Computed values

Calculations on Sr$_3$SnGeN$_2$ (space group P2$_1$/m, no. 11) with r²SCAN+rVV10 yield a highest plasma frequency of 3.73 eV and a ratio of the highest to the middle plasma frequency of 5.1.
Calculations on the barium molybdenum arsenide BaMo$_3$As$_3$ (space group P6$_3$/m, no. 176) with r²SCAN+rVV10 yield a highest plasma frequency of 2.46 eV and a ratio of the highest to the middle plasma frequency of 1.7.